Within DFT (r2SCAN), the (001) surface of Ni3Al2Ge (P4/mmm) (remark: on (001), O next to Ge, H to Ni) is found to have a r²SCAN co-adsorption energy of adjacent H2O fragments of -0.11 eV.
a WTeS(10-13) slab (P6_3mc) was studied in DFT (r2SCAN) (remark: may be polar), where its E_surf equals 0.71 J m-2.
Zr2Ni2Sn (P4/mbm) was studied in DFT (r2SCAN), where its modulus of rigidity (G) equals 67 GPa and its elastic modulus (E) equals 174 GPa.
Within RPBE, the (11-20) surface of Sr2LaIn5As6 (P3m1) is found to have a RPBE ΔE_ads(*O) of -0.19 eV, a *OH adsorption energy ΔE from RPBE of -1.00 eV and a ΔE(*O) − ΔE(*OH) (GGA-RPBE) of 0.81 eV.
Within DFT (r2SCAN), LuSn2NbO6 (R3m) is found to have a calculated density of 6.78 g cm⁻³ and an E_coh of 5.89 eV per atom.
WAl6 (Cmcm) was studied in DFT (r2SCAN), where its net magnetization equals 0.00 μB per atom.
Mg2Be6Te3Se5 (Pm) was studied in a search for surface states (r2SCAN+rVV10) (remark: may differ on a face or cut of like energy), where its surface band gap (semilocal DFT) equals 2.97 eV.
Rb3NaRuBr6 (R-3c) was studied in hybrid DFT (HSE06), where its theoretical lowest direct bandgap equals 3.18 eV.
MgIn10SnTe12Se6 (P1) was studied in r2SCAN+rVV10, where its calculated density equals 5.40 g cm⁻³, its decomposition energy (negative if stable) equals 52 meV per atom and its E_coh equals 3.09 eV per atom.
Within DFT (r2SCAN), a H interstitial (H_i) in FeNi12Ga2Sb (I4/mmm) is found to have an Eb of one added H atom of 0.18 eV, a lattice volume expansion due to a single hydrogen interstitial of 1.5 Å^3, a net cell magnetic moment change ΔM for one added H atom of -1.06 Bohr magnetons and a net magnetic moment reduction caused by one added H atom of 1.06 Bohr magnetons.
Ag3Al2Si3BO12 (P2_1) was studied in hybrid DFT (HSE06), where its volume equals 12.4 Å³ per atom.
Within r2SCAN+rVV10, CsLi3Ba3Pt3 (P4/nmm) is found to have a calculated density of 6.25 g cm⁻³, a decomposition energy (negative if stable) of 22 meV per atom, an E_coh of 3.58 eV per atom and a DOS at the Fermi level of 0.55 per eV per atom.
Ag3Al5S9 (C2) was studied in r2SCAN+rVV10, where its bulk elastic modulus equals 58 GPa.
BiSe (Cmcm) was studied in r2SCAN+rVV10, where its net magnetization equals 0.00 μB per atom.
Within DFT (r2SCAN), LiMnCoSn (F-43m) is found to have a calculated density of 6.97 g cm⁻³, a decomposition energy (negative if stable) of 134 meV per atom, an E_coh of 3.31 eV per atom and a DOS at the Fermi level of 0.45 per eV per atom.
The (011) surface of RhGeP (Pmn21) was studied in DFT (r2SCAN), where its E_surf equals 1.34 J m-2.
Sr2ZnO2Cl2 (I4/mmm) was studied in DFT (r2SCAN), where its modulus of rigidity (G) equals 36 GPa and its elastic modulus (E) equals 92 GPa.
CaAl2S4 (P-3m1) was studied in r2SCAN+rVV10, where its calculated density equals 2.38 g cm⁻³, its decomposition energy (negative if stable) equals 116 meV per atom and its E_coh equals 4.67 eV per atom.
Within hybrid DFT (HSE06), La2HfTe5 (Pnma) is found to have a theoretical E_gap of 0.88 eV.
Within hybrid DFT (HSE06), Y3BiO6 (Ia-3) is found to have a volume of 15.4 Å³ per atom.
spinel Mg2SiO4 was studied in TASK, where its theoretical TASK lowest direct band gap minus fundamental band gap equals 0.00 eV.
Within r2SCAN+rVV10, Ca2CdO3 (C2/m) is found to have a formation energy of -2.64 eV per atom.
Within DFT (r2SCAN), Sr2Ag3Se4 (P-3m1) is found to have a net magnetization of 0.00 μB per atom.
Within DFT (LDA), KCa2Y2ZrSb2Te2Cl (P4/nmm) is found to have a modulus of rigidity (G) of 27 GPa and an elastic modulus (E) of 68 GPa.
Within DFT (r2SCAN), AuCrO2 (R-3m) is found to have a modulus of rigidity (G) of 62 GPa and an elastic modulus (E) of 166 GPa.
SrMgCdP2 (Cm) was studied in DFT-PBEsol, where its bulk elastic modulus equals 59 GPa.
Sr4Mg2RuO4 (I4/mmm) was studied in r2SCAN+rVV10, where its volume equals 16.9 Å³ per atom.
Ag8CdIn7Te8S7I (P1) was studied in HSEsol, where its volume equals 28.8 Å³ per atom.
Gd2W4O15 (P2_1/c) was studied in hybrid DFT (HSE06), where its theoretical lowest direct bandgap equals 5.51 eV and its theoretical electronic band gap Eg with SOC included equals 5.40 eV.
Experimentally, Ga2S3 (Cc) has a density of 3.65 g/cm³ (298 K). Ga2S3 (R3m) was studied in rev-vdW-DF2, where its calculated density equals 3.85 g cm⁻³ and its decomposition energy (negative if stable) equals 50 meV per atom.
The (110) surface of Al2VO4 (P4122) (another cut) was studied in r2SCAN+U, where its E_surf equals 1.84 J m-2.
The (01-1) surface of CdAl3PbAs5 (P1) was studied in DFT (r2SCAN) (remark: may be polar), where its E_surf equals 0.76 J m-2.